DFT results

According to GLLB-SC, Ga2 P1 Sb1 in #115 (P-4m2 atomic arrangement with 33% mixed pairs) has a computed lowest direct band-gap energy E_dir of 0.695 eV.
At the GLLB-SC level, scheelite-type HfSiO4 shows a computed lowest direct band-gap energy E_dir of 8.137 eV.